DFT results

pristine cobalt (0001) substrate, surface Co atom (bonded to 9 Co, and to Cl of the adsorbate; 0.1 Å above the adsorbate-free surface's top heavy atom; one of 4 alike) beside intact adsorbed WCl5, at a coverage of 1.19/nm² | r2SCAN ΔSCF on r2SCAN+rVV10 geometries (remark: its lab check passed, but had no case like this; its calibration, in a metal, may not carry over; about the mean of a spin-split line) | core-level Co 2p3/2 binding energy (from the Fermi level, calibrated to one measured line) 778.22 eV